Simulation summary

compound; space group; system; functional; result
WIrO₄; I4₁md, No. 109; +0.8% uniaxial deformation along [100]; CHGNet 0.3.0 (machine-learned potential); "energy relative to the unstrained cell 0.673 meV/atom; uniaxial stress, positive in tension 1.936 GPa"
Pt₄CdCa₂Ge₃; P4̄m2, No. 115; -; PBEsol; volume 19.0 Å³/atom